Calculated properties

DFT (r2SCAN) run on CoIr3 in I4/mmm finished: density = 19.46 g/cm³, energy above competing phases = 3 meV/atom, cohesive energy = 6.52 eV/atom, states at Fermi level = 0.73 per eV per atom
DFT (r2SCAN) run on Sr3CrN3 in P63/m finished: density = 4.33 g/cm³, energy above competing phases = -44 meV/atom, cohesive energy = 4.30 eV/atom, states at Fermi level = 0.12 per eV per atom
DFT (r2SCAN) run on Ba3Si2As4 in C2/c finished: density = 4.61 g/cm³, energy above competing phases = -13 meV/atom, cohesive energy = 3.99 eV/atom
DFT (r2SCAN) run on LiSiON in Pca21 finished: density = 2.76 g/cm³, energy above competing phases = -15 meV/atom, cohesive energy = 5.51 eV/atom
DFT (r2SCAN) run on La3Ni2Ge2 in Pbcm, spin polarization neglected finished: density = 7.34 g/cm³, cohesive energy = 4.79 eV/atom, states at Fermi level = 0.78 per eV per atom
DFT (r2SCAN) run on hauerite (manganese disulfide) in Pa-3 finished: density = 3.56 g/cm³, energy above competing phases = 64 meV/atom, cohesive energy = 3.76 eV/atom; vs expt.: density = 3.463 g/cm³ (cubic)
DFT (r2SCAN) run on Sr3Pd4As4 in Pmmm finished: density = 6.88 g/cm³, energy above competing phases = -2 meV/atom, cohesive energy = 4.01 eV/atom, states at Fermi level = 0.31 per eV per atom
DFT (r2SCAN) run on anti-PbCl2-type cesium selenide finished: density = 4.26 g/cm³, energy above competing phases = -170 meV/atom, cohesive energy = 2.58 eV/atom; vs expt.: Cs2Se (phase not stated): density = 4.39 g/cm³ (pycnometric), cohesive energy = 2.85 eV per atom (heats of formation)
DFT (r2SCAN) run on Fe7Ge4 in Cmcm finished: density = 7.98 g/cm³, energy above competing phases = 92 meV/atom, cohesive energy = 4.35 eV/atom, states at Fermi level = 0.54 per eV per atom
r2SCAN+rVV10 run on BaTeO3 in P21/m finished: density = 5.67 g/cm³, energy above competing phases = -23 meV/atom, cohesive energy = 4.81 eV/atom
r2SCAN+U run on MnV2TeO7 in P-1 finished: density = 4.56 g/cm³, energy above competing phases = -13 meV/atom
r2SCAN+U run on Mn7(HPO4)4(PO4)2 in P-1 finished: density = 3.51 g/cm³, energy above competing phases = -3 meV/atom